Q: What does r2SCAN+rVV10 give for Y6InGe2Se3 in C2/m?
A: The occupation n_4d per Y atom is 2.0, the yttrium 4d band centre (filled states only, Fermi level at zero) is -2.66 eV, the occupation n_5s per In atom is 1.2, the indium 5s band centre (filled states only, Fermi level at zero) is -5.51 eV, the occupation n_5p per In atom is 2.3 and the indium 5p band centre (filled states only, Fermi level at zero) is -1.26 eV.

Task: estimate the r2SCAN meta-GGA result for LaGaN in Cmcm.
Answer: occupation n_5d per La atom 1.6, lanthanum 5d band centre (filled states only, Fermi level at zero) -3.18 eV, occupation n_4f per La atom 0.2, lanthanum 4f band centre (filled states only, Fermi level at zero) -2.42 eV, occupation n_4s per Ga atom 0.9 and gallium 4s band centre (filled states only, Fermi level at zero) -7.31 eV

Q: What does r2SCAN meta-GGA give for Zr6MnAl2 in P-62m?
A: The occupation n_4d per Zr atom is 3.1, the zirconium 4d band centre (filled states only, Fermi level at zero) is -1.43 eV, the occupation n_3d per Mn atom is 5.7, the manganese 3d band centre (filled states only, Fermi level at zero) is -2.46 eV, the occupation n_3p per Al atom is 2.4 and the aluminum 3p band centre (filled states only, Fermi level at zero) is -1.93 eV.

Task: estimate the r2SCAN+rVV10 result for Cs3K2AgBi2 in R-3m.
Answer: occupation n_5p per Cs atom 6.0, centre of gravity of the occupied Cs 5p states with respect to the top of the valence band -9.91 eV, occupation n_3p per K atom 6.0, centre of gravity of the occupied K 3p states with respect to the top of the valence band -14.90 eV, occupation n_4d per Ag atom 9.9 and centre of gravity of the occupied Ag 4d states with respect to the top of the valence band -4.06 eV

Q: What does r2SCAN meta-GGA give for La2IrZnC in P4/mmm?
A: The occupation n_3d per Zn atom is 10, the zinc 3d band centre (filled states only, Fermi level at zero) is -7.40 eV, the occupation n_2p per C atom is 3.2 and the carbon 2p band centre (filled states only, Fermi level at zero) is -3.80 eV.

Q: What does r2SCAN meta-GGA give for Ca2Pt3O8 in C2/m?
A: The occupation n_5d per Pt atom is 7.6, the centre of gravity of the occupied Pt 5d states with respect to the top of the valence band is -3.89 eV, the occupation n_2p per O atom is 5.0 and the centre of gravity of the occupied O 2p states with respect to the top of the valence band is -3.82 eV.

Q: What does r2SCAN+rVV10 give for PbYInCl6 in P-31c?
A: The occupation n_5p per In atom is 0.7, the occupation n_3p per Cl atom is 5.4 and the centre of gravity of the occupied Cl 3p states with respect to the top of the valence band is -2.65 eV.

Q: What does r2SCAN meta-GGA give for Zr6Co2Al in Immm?
A: The occupation n_4d per Zr atom is 3.1, the zirconium 4d band centre (filled states only, Fermi level at zero) is -1.78 eV, the occupation n_3d per Co atom is 7.9, the cobalt 3d band centre (filled states only, Fermi level at zero) is -2.11 eV, the occupation n_3p per Al atom is 2.5 and the aluminum 3p band centre (filled states only, Fermi level at zero) is -2.28 eV.

Task: estimate the r2SCAN meta-GGA result for Mg6ZrO8 in Fm-3m.
Answer: occupation n_4d per Zr atom 1.9, centre of gravity of the occupied Zr 4d states with respect to the top of the valence band -3.20 eV, occupation n_2p per O atom 5.3 and centre of gravity of the occupied O 2p states with respect to the top of the valence band -1.88 eV

Q: What does r2SCAN meta-GGA give for Sc4IrZn2Ga in R-3m?
A: The occupation n_3d per Sc atom is 2.0, the scandium 3d band centre (filled states only, Fermi level at zero) is -2.04 eV, the occupation n_5d per Ir atom is 8.1, the iridium 5d band centre (filled states only, Fermi level at zero) is -2.95 eV, the occupation n_3d per Zn atom is 9.9 and the zinc 3d band centre (filled states only, Fermi level at zero) is -7.45 eV.

Task: estimate the r2SCAN+U result for CaFe5O7 in Cmcm.
Answer: occupation n_3d per Fe atom 6.0, centre of gravity of the occupied Fe 3d states with respect to the top of the valence band -4.81 eV, occupation n_2p per O atom 5.2 and centre of gravity of the occupied O 2p states with respect to the top of the valence band -4.05 eV

Q: What does r2SCAN meta-GGA give for Cr3GaCN in P-3m1?
A: The occupation n_2p per C atom is 3.2, the carbon 2p band centre (filled states only, Fermi level at zero) is -4.41 eV, the occupation n_2p per N atom is 4.2 and the nitrogen 2p band centre (filled states only, Fermi level at zero) is -5.67 eV.

Task: estimate the r2SCAN meta-GGA result for BiGaF6 in R-3.
Answer: occupation n_6s per Bi atom 1.9, centre of gravity of the occupied Bi 6s states with respect to the top of the valence band -6.82 eV, occupation n_6p per Bi atom 0.9, centre of gravity of the occupied Bi 6p states with respect to the top of the valence band -3.84 eV, occupation n_4s per Ga atom 0.4 and centre of gravity of the occupied Ga 4s states with respect to the top of the valence band -5.92 eV

Task: estimate the r2SCAN meta-GGA result for Ba2NiPo3O12 in R-3m.
Answer: occupation n_5p per Ba atom 6.0, barium 5p band centre (filled states only, Fermi level at zero) -12.80 eV, occupation n_3d per Ni atom 8.0, nickel 3d band centre (filled states only, Fermi level at zero) -2.64 eV, occupation n_6p per Po atom 1.4 and polonium 6p band centre (filled states only, Fermi level at zero) -5.98 eV

Q: What does r2SCAN meta-GGA give for VNi3Rh in Cm?
A: The occupation n_3d per V atom is 3.9, the vanadium 3d band centre (filled states only, Fermi level at zero) is -2.39 eV, the occupation n_3d per Ni atom is 8.8, the nickel 3d band centre (filled states only, Fermi level at zero) is -2.20 eV, the occupation n_4d per Rh atom is 8.3 and the rhodium 4d band centre (filled states only, Fermi level at zero) is -3.36 eV.

Task: estimate the r2SCAN+rVV10 result for C17H10F4N2 in P-1.
Answer: occupation n_2p per C atom 2.6, centre of gravity of the occupied C 2p states with respect to the top of the valence band -5.60 eV, occupation n_1s per H atom 0.7, centre of gravity of the occupied H 1s states with respect to the top of the valence band -6.16 eV, occupation n_2p per N atom 3.2 and centre of gravity of the occupied N 2p states with respect to the top of the valence band -5.54 eV

Q: What does r2SCAN meta-GGA give for Sr2Pd3ZnSb4 in P-4m2?
A: The occupation n_4d per Pd atom is 9.4, the palladium 4d band centre (filled states only, Fermi level at zero) is -3.32 eV, the occupation n_3d per Zn atom is 10, the zinc 3d band centre (filled states only, Fermi level at zero) is -7.84 eV, the occupation n_5s per Sb atom is 1.7 and the antimony 5s band centre (filled states only, Fermi level at zero) is -9.70 eV.

Task: estimate the r2SCAN meta-GGA result for In12Ga3Sn in Pmmm.
Answer: occupation n_5s per In atom 1.3, indium 5s band centre (filled states only, Fermi level at zero) -4.54 eV, occupation n_5p per In atom 1.7, indium 5p band centre (filled states only, Fermi level at zero) -3.81 eV, occupation n_4s per Ga atom 1.4 and gallium 4s band centre (filled states only, Fermi level at zero) -4.94 eV

Task: estimate the r2SCAN meta-GGA result for La4Ru2In in P1.
Answer: occupation n_5d per La atom 2.1, lanthanum 5d band centre (filled states only, Fermi level at zero) -1.91 eV, occupation n_4f per La atom 0.2, lanthanum 4f band centre (filled states only, Fermi level at zero) -1.80 eV, occupation n_4d per Ru atom 7.4 and ruthenium 4d band centre (filled states only, Fermi level at zero) -2.23 eV

Q: What does r2SCAN meta-GGA give for BaSr2Al2Sn2 in Immm?
A: The occupation n_5p per Sn atom is 3.7 and the tin 5p band centre (filled states only, Fermi level at zero) is -1.80 eV.

Q: What does r2SCAN meta-GGA give for V5NiPd4 in P4/mmm?
A: The occupation n_3d per V atom is 3.9, the vanadium 3d band centre (filled states only, Fermi level at zero) is -1.67 eV, the occupation n_3d per Ni atom is 8.8, the nickel 3d band centre (filled states only, Fermi level at zero) is -2.40 eV, the occupation n_4d per Pd atom is 9.2 and the palladium 4d band centre (filled states only, Fermi level at zero) is -3.85 eV.

Q: What does r2SCAN meta-GGA give for Zr4V2Zn3C3 in C2/c?
A: The occupation n_2p per C atom is 3.3 and the carbon 2p band centre (filled states only, Fermi level at zero) is -3.62 eV.

Q: What does r2SCAN meta-GGA give for ScZrCS in P-3m1?
A: The occupation n_3d per Sc atom is 1.7, the scandium 3d band centre (filled states only, Fermi level at zero) is -3.22 eV, the occupation n_4d per Zr atom is 2.9, the occupation n_2p per C atom is 3.4, the carbon 2p band centre (filled states only, Fermi level at zero) is -2.81 eV and the occupation n_3p per S atom is 4.7.

Task: estimate the r2SCAN+rVV10 result for MgSn2Se4 in C2.
Answer: occupation n_5s per Sn atom 1.6, centre of gravity of the occupied Sn 5s states with respect to the top of the valence band -6.80 eV, occupation n_5p per Sn atom 1.9, occupation n_4p per Se atom 4.7 and centre of gravity of the occupied Se 4p states with respect to the top of the valence band -2.72 eV